Calculated properties

Formula & Symmetry & Theory & net spin moment [μ_B/atom] \\
\hline
Sc₃In₂Te₆ & C2/m & r²SCAN+rVV10 & 0.00 \\
LiGaO2 & Pna21 & r²SCAN+U & 0.00 \\
SrBi₂Nb₈O₈F₃₂ & P2 & r²SCANh & 0.00 \\
Na2CdF4 & Fd-3m & DFT (r2SCAN) & 0.00 \\
TlBi & Pmma & r²SCAN+rVV10 & 0.00 \\
CaCuO₂ & Cmcm & r²SCAN+U & 0.00 \\
Ta₂FeNi₄ & C2/m & DFT (r2SCAN) & 0.24 \\
GdFeCoNi₃ & Amm2 & DFT (r2SCAN) & 0.26 \\
Mg₃₁ZnO₃₂ & Pm3̄m & DFT (r2SCAN) & 0.00 \\
Cs₂CdSn & Cmcm & r²SCAN+rVV10 & 0.00 \\
Bi₆CdTe₄ & P3m1 & r²SCAN+rVV10 & 0.00 \\
ScZrZnGa3Al10 & P4mm & DFT (r2SCAN) & 0.00 \\